r2SCAN predicts that a neutral Ta interstitial in Ba2LaTaO6 (space group Pm) (30-atom cell) (remark: doubtful) has a maximum site-projected spin moment of 0.217 μ_B.

AM05 gives Na2Mn2AsSb (space group P4mm) a maximum site-projected spin moment of 3.435 μ_B.

PBEsol gives a 2D sheet of H2FeO2 (remark: doubtful: the moment doesn't fit the electron count, so bands are partly filled on this k-mesh) a maximum site-projected spin moment of 3.610 μ_B.

PBE predicts that the (010) surface of TiNbO4 (space group Pnc2) (9.3 Å film) has a maximum site-projected spin moment of 0.001 μ_B.

r2SCAN gives a 2D sheet of CrAlO2Cl2 (space group Pmm2) (2 layers) a maximum site-projected spin moment of 2.897 μ_B.

rVV10 predicts that ScVBr6 (space group P-31m) has a maximum site-projected spin moment of 1.740 μ_B.

PBEsol predicts that the (001) surface of NiNbO4 (space group P2/c) (9.9 Å film) has a maximum site-projected spin moment of 0.712 μ_B.

PBE gives V2CoNiSi2 (space group P-4m2) a maximum site-projected spin moment of 0.283 μ_B.